DFT results

- clean copper (111) surface, reaction C6H9* + H2 → BuCCH + H* at a full inhibitor layer of 1-hexyne (bound by BuCCH → C6H9* + ½ H2; 6.1 per nm²), 1.48 nm² cell, gas at 10 Pa: transition-state theory on rev-vdW-DF2//r2SCAN+rVV10 (remark: r2SCAN+rVV10 missed its lab check on layers' densities and losses; a higher saddle may lie on the way; a lower path may exist) log10 k_r (reverse reaction, k_r in s⁻¹) at 250 °C 1.4, lg of the reactive collision probability at the surface at 250 °C -14.7
- Si(100)-(2×1) with H-Si-Si-H surface dimers (one H per dimer atom), reaction Si-H* + Ru(acac)2(CO)2 → Si-Ru(acac)(CO)2* + Hacac (Ru(acac)2(CO)2 = bis(acetylacetonato)dicarbonylruthenium), 2.36 nm² cell: ωB97M-V//r2SCAN+rVV10 (remark: r2SCAN+rVV10 missed its lab check on barriers; the saddle may be that of another motion) ΔE‡ (from the adsorbed state) 1.56 eV, ΔE‡ relative to the separated reactants 0.87 eV
- bare W-terminated WC(0001), reaction HfCp(NMe2)3 → Hf(NMe2)3* + C5H5* (HfCp(NMe2)3 = (cyclopentadienyl)tris(dimethylamido)hafnium), 0.88 nm² cell, gas at 10 Pa: transition-state theory on r2SCAN+rVV10 (remark: this method missed its lab check on sticking probabilities; a higher saddle may lie on the way; crowded by its periodic images; with estimated vibrations) log10 of the attempt frequency for reaction from the adsorbed state in s⁻¹ at 250 °C 13.0, log10(k/s⁻¹) from the adsorbed state at 250 °C -1.2
- amorphous HfO2 with 6.7 OH per nm², reaction O-H* + ZrCp(NMe2)3 → O-Zr(C5H5)(NMe2)2* + HNMe2 (ZrCp(NMe2)3 = (cyclopentadienyl)tris(dimethylamido)zirconium) at a full inhibitor layer of aniline (bound by aniline + OH* → C6H6N* + H2O; 4.2 per nm²), 1.19 nm² cell: ωB97M-V//r2SCAN+rVV10 (remark: not checked against measurements; a surface atom is drawn up, over an unknown barrier; from a constrained structure, not a true saddle; one patch of a glass that a learned potential made) ΔE‡ relative to the separated reactants 1.18 eV, ΔE‡ (from the adsorbed state) 2.04 eV